| compound | space group | case | method | remark | result |
|---|---|---|---|---|---|
| YSn<sub>3</sub> | Cmcm | at 2 gigapascals | PBEsol | - | density of states within about 0.2 eV of the Fermi level 0.376 states/eV per atom; shear modulus (Hill average) 39.15 GPa; Young's modulus (Hill average) 99.75 GPa; Poisson's ratio (Hill average) 0.274; longitudinal speed of sound in a polycrystal 4.128 km/s; transverse speed of sound in a polycrystal 2.304 km/s |
| ZrMo2Mn | F-43m | - | AM05 | - | density of states within about 0.2 eV of the Fermi level 0.762 states/eV per atom; mean Fermi velocity 4.108 10⁵ m/s |
| MoNbGe<sub>2</sub> | P-6m2 | at 5 gigapascals | LDA | - | density of states within about 0.2 eV of the Fermi level 1.297 states/eV per atom; mean Fermi velocity 2.721 10⁵ m/s |
| V<sub>3</sub>NbAl<sub>2</sub>N<sub>2</sub> | P3m1 | ε<sub>biax</sub> = -3% in the (11-20) plane | r2SCAN | - | density of states within about 0.2 eV of the Fermi level 0.525 states/eV per atom; mean in-plane stress, positive in tension -12.67 GPa |
| SbSO | I4/mmm | - | r2SCAN | - | density of states within about 0.2 eV of the Fermi level 0.060 states/eV per atom |
| YGaSiGe | P4/mmm | - | r2SCAN+SOC | - | density of states within about 0.2 eV of the Fermi level 0.375 states/eV per atom |
| In2AlP3 | I4/mmm | - | LDA | - | density of states within about 0.2 eV of the Fermi level 0.450 states/eV per atom |
| RhPtCuAl<sub>3</sub> | Pmm2 | cell parameters taken from NiPtCuAl<sub>3</sub> | BEEF-vdW | - | density of states within about 0.2 eV of the Fermi level 0.522 states/eV per atom |
| GePbC | Ima2 | at 9 gigapascals | MS-PBEl | - | density of states within about 0.2 eV of the Fermi level 0.360 states/eV per atom |
| HfTaGe | P4/nmm | - | PBEsol | - | density of states within about 0.2 eV of the Fermi level 0.355 states/eV per atom |
| MgAuP | P6<sub>3</sub>/mmc | - | vdW-DF2 | - | density of states within about 0.2 eV of the Fermi level 0.259 states/eV per atom |
| Sr<sub>2</sub>Mg<sub>3</sub>GaSn<sub>4</sub> | P-4m2 | - | r2SCAN-L | doubtful | density of states within about 0.2 eV of the Fermi level 0.230 states/eV per atom |